| formula | system | method | remark | result |
|---|---|---|---|---|
| polar o-phase (Pca21) ZrO₂ (010) film with 4 layers of metal ions and vacuum on both sides | polar axis along c, 2 H₂O adsorbed on each surface per 27 Å² cell | LDA on r²SCAN+rVV10 geometries | not checked against measurements; it may have no barrier to the lower form; only metastable | total energy referenced to the bulk monoclinic (P21/c) crystal and isolated H₂O molecules at T = 0 K -150.8 meV per cation |
| a free-standing (100) film of 6 cation layers cut from antipolar orthorhombic (Pbca) HfO2 | indexed on a 10.0 × 5.2 × 5.0 Å cell, with 2 H2O taken up on each face per 26 Å² cell | one-shot HSE06 on r²SCAN+rVV10 orbitals and geometries | not checked against measurements | total energy referenced to the bulk monoclinic (P21/c) crystal and isolated H₂O molecules at T = 0 K 48.6 meV per cation; energy of the uncleaved crystal above the bulk monoclinic phase (space group P21/c) 56.9 meV per cation |
| polar o-phase (Pca21) Hf₀.₅Zr₀.₅O₂ (110) film with 8 layers of metal ions and vacuum on both sides | polar c axis, layer-by-layer Hf/Zr ordering, 1 adsorbed H₂O per face per 37 Å² surface unit cell | r²SCAN on r²SCAN+rVV10 geometries | not checked against measurements | total energy referenced to the bulk monoclinic (P21/c) crystal and isolated H₂O molecules at T = 0 K 282.6 meV per cation; energy of the uncleaved crystal above the bulk monoclinic phase (space group P21/c) 55.3 meV per cation |